At the rev-vdW-DF2 level, the band of the Si-O stretch of OH bonded to Si (mixed with the motion of the slab's own bonds; the lower in wavenumber of 2 such; one mode per cell) at the reacting site after the step O-H* + SiMe2(NMe2)2 → O-SiMe(NMe2)2* + CH4 on hydroxylated (101) face of α-cristobalite SiO₂ with 4.9 OH nm⁻² present as single silanols (1.6 nm² cell) (remark: the product may have lower forms) shows a mean bond length ⟨r⟩ of the stretching bonds of 1.646 Å. According to r²SCAN+rVV10, the band of the symmetric Ge-Si stretch of Si bonded to two Cl and two Ge (mixed with the symmetric Si-Cl stretch of Cl bonded to Si; motion of the slab's own bonds; one mode per cell) at the reacting site after the step SiCl2(g) → SiCl2* (at the two atoms of one dimer (bare Ge and bare Ge)) on otherwise H-covered Si(001)-2×1 (2.4 nm² cell) (remark: the product may have lower forms) has a mean bond length ⟨r⟩ of the stretching bonds of 2.337 Å and a bond-projected interatomic force constant in Cartesian coordinates of 9.2 eV/Å².